Simulation summary

1. GaAl3 [Pm-3m], spin-orbit: if heavy: isotropic Eliashberg theory in r2SCAN superconducting temperature by isotropic Eliashberg theory 1.9 K